Computed values

Sr3Bi2Br2 (space group P4/nmm) | r2SCAN+rVV10 | optical transmission window width above the lowest-energy plasmon: 0.00 eV | bandwidth of hyperbolic dispersion: 1.24 eV | chroma: 3 | perceptual lightness L*: 56 | CIELAB a*: 3 | yellowness (b*): -2
barium pyrocarbonate (BaC2O5) (space group Pc), start: r²SCAN | GW (G0W0@r2SCAN) | calculated E_g: 9.2 eV
RbAg2Au3 (space group P6/mmm) | r2SCAN | volume: 22 Å^3/atom
TiTaOs4AlSi (space group P4/mmm), temperature: 300 | HSE06 | largest principal value of the lattice thermal conductivity tensor at room temperature (HSE06, phonon BTE): 21.38 W/m·K | average isotopically pure lattice thermal conductivity at room temperature (BTE, HSE06): 21.55 W/m·K | relative weight of the four-phonon channel in the scattering of phonons that carry heat, from HSE06-based Boltzmann transport at room temperature: 3.8 % | MFP below which phonons contribute 50% of κ_lat at room temperature (HSE06, BTE): 51.7 nm | lattice thermal conductivity along the a axis at room temperature from the Boltzmann transport equation with HSE06: 21.38 W/m·K | bb component of the lattice thermal conductivity tensor at room temperature (BTE with HSE06 force constants): 21.38 W/m·K
SrAl2As2 (space group P63/mmc) | Meep, on r2SCAN with the gap of HSE06 | wire-grid extinction ratio (ER) at λ = 365 nm: 37.1 dB | 365 nm transmittance as a wire-grid polarizer: 57 %
KPb4LaSe6 (space group I41/amd), temperature: 300, mass of: K, mass: 204.4 | Boltzmann equation in r2SCAN+rVV10, with K's mass set to 204.4 | r2SCAN BTE 4ph share of heat-carrying phonon scattering at room temperature with mass substitution on one element: 16.3 % | phonon mean free path at 50% cumulative lattice thermal conductivity at room temperature (BTE, r2SCAN, one element's mass changed): 7.2 nm | κ_ph,a (300 K, r2SCAN BTE, modified mass for one atomic species): 1.37 W/m·K | r2SCAN lattice thermal conductivity κ_lat in the b direction at room temperature from the Boltzmann transport equation with one element's mass altered: 1.37 W/m·K | c-axis lattice thermal conductivity at room temperature from the Boltzmann transport equation in r2SCAN with the atomic mass of one element altered: 0.93 W/m·K
Ti9B2N8 (space group R-3m) | r2SCAN | intermediate-to-maximum principal plasma frequency ratio: 1 | solar absorptance of a flat surface: 31 % | luminous transmittance in daylight (10 nm film): 56 % | localised surface plasmon Q factor (−ε_1/ε_2) for 633 nm light: 1.23 | power reflection coefficient at 633 nm: 66 % | reflectance contrast between polarisations at 633 nm: 13 points
MgTiO2F2 (space group Cmmm) | HSE06 | calculated E_g: 4.5 eV